LuY2LaO6 (space group Cm) was studied in DFT (PBE), where its ΔH_mix relative to La3LuO6 (Cm) and Y3LuO6 (Cm) equals 11.26 meV atom⁻¹. Within DFT (PBEsol), the (11-20) facet of WHfC (space group P3m1) (4.6 Å slab) is found to have an average distance from each atom to its closest neighbor of 2.086 Å, a geometric slab thickness excluding atomic radii of 3.141 Å and a shortest nearest-neighbor distance of 2.007 Å. Within PET-OMat-S (machine-learned potential), TaVMo8Ge3Si3 (space group C2) is found to have a B0 of 215 GPa. CaSrH4 (space group Pmc2_1) was studied in DFT (PBEsol), where its lowest q = 0 optical phonon frequency ν_opt (minus sign if imaginary) equals 95.28 cm-1, its ε∞ (isotropic average) equals 4.532 and its long-wavelength refractive index n∞ averaged over polarisation directions equals 2.129.